Simulation summary

When BaSr₂Tl₃S₃Cl₃ in Cm, No. 8 (-1% (001) biaxial strain) is calculated with r²SCAN, the volume is 32.0 Å³ per atom.
We ran r²SCAN on SrInGaSnO6 in R3 (remark: doubtful) and found that its hole mass (harmonic mean over directions) is 3.018 m_e.